Simulation summary

Formula  Symmetry  System  Functional  Calculated E_gap [eV]  lab value
ordered CdS0.6Te0.4  Imm2, no. 44  biaxial ε_∥ = +0.75%, (010) plane  HSE06 hybrid DFT  1.13  CdS0.6Te0.4 (alloy): optical gap = 1.54 eV (film, direct allowed transition, Tauc plot)
wurtzite zinc monoxide  -  applied [11-20]–[1-100] shear of +0.75%  HSE06 hybrid DFT  2.46  unstrained ZnO (P63mc): band gap = 3.34 eV